First-principles data

optB88-vdW//rev-vdW-DF2 gives atomic B adlayer on Mo(111) (lateral cell area: 1.2 nm²) an adlayer formation energy per adsorbate at 0.8/nm², with gaseous BH3 and H2 as reference states of -1.03 eV, an adlayer formation energy per adsorbate at 2.5/nm², with gaseous BH3 and H2 as reference states of -1.73 eV, an adlayer formation energy per adsorbate at 8.3/nm², with gaseous BH3 and H2 as reference states of -1.61 eV, an adlayer formation energy per adsorbate at 11.6/nm², with gaseous BH3 and H2 as reference states of -1.59 eV, an adlayer formation energy per adsorbate at 17.5/nm², with gaseous BH3 and H2 as reference states of -1.49 eV and an adlayer formation energy per adsorbate at 23.3/nm², with gaseous BH3 and H2 as reference states of -1.43 eV.
rev-vdW-DF2 gives an adlayer of atomic C on Ru(10-15) (1.35 nm² cell) (remark: the surface itself rearranges; lies above a mixture of thinner and denser layers in rev-vdW-DF2) an adlayer formation energy per adsorbate at 11.8/nm², with gaseous CH4 and H2 as reference states of 1.52 eV.
optB88-vdW//rev-vdW-DF2 gives OH-covered Si/Ti-terminated C54-TiSi2(131) (a < b < c setting) (lateral cell area: 1.11 nm²) (remark: not checked against measurements; the surface itself rearranges; at best metastable in rev-vdW-DF2) an adlayer formation energy per adsorbate at 13.6/nm², with gaseous H2O and H2 as reference states of -1.03 eV, an adlayer formation energy per adsorbate at 14.5/nm², with gaseous H2O and H2 as reference states of -1.00 eV and an adlayer formation energy per adsorbate at 15.4/nm², with gaseous H2O and H2 as reference states of -0.90 eV.